anatase TiO2 supercell of 16 formula units with 1 Sc and 1 Sb substituting for Ti, lowest arrangement found, stress-free, space group Pm by r²SCAN+rVV10 (remark: not checked against measurements) => average Ti bond length 1.947 Å, smallest nearest-neighbor distance around Ti 1.853 Å, Ti effective coordination number 5.9, maximum deviation of titanium from its ideal crystallographic position 0.10 Å, average Sb bond length 1.964 Å, smallest nearest-neighbor distance around Sb 1.950 Å
La/K co-doped perovskite BaTiO3 (1 La_Ba + 1 K_Ba per 8 f.u.), lowest arrangement found, stress-free, space group Cm by r²SCAN+rVV10 (remark: not checked against measurements) => average Ti bond length 1.956 Å, smallest nearest-neighbor distance around Ti 1.855 Å, Ti effective coordination number 5.4, maximum deviation of titanium from its ideal crystallographic position 0.18 Å, maximum deviation of oxygen from its ideal crystallographic position 0.11 Å
Ti-doped tetragonal HfO2 (P42/nmc) with 12.5% of the cation sites substituted, clamped to the polar phase's (111) plane at -2% biaxial strain, in its own lowest orientation, one quasi-random Hf28Ti4O64 cell by r²SCAN+rVV10 (remark: the tetragonal cell is distorted, and is tetragonal only on average) => average bond length of Ti 1.914 Å, average bond length of Hf 2.121 Å, average bond length of O 2.093 Å